Simulation summary

formula & symmetry & theory & volume [Å³ per atom] \\
\hline
WTiO$_4$ & Cmmm & PET-MAD-S 1.6 (machine-learned potential) & 10.8 \\